Simulation summary

RPBE run on CsCl-type NiAl bicrystal with Cu-for-Ni substitution at its Σ5 (210)[001] symmetric tilt boundary, with 1.36 solute atoms per square nanometre (remark: not checked against measurements) finished: segregation energy from the same sort of site in bulk NiAl (negative if bound) (most stable site) = -0.27 eV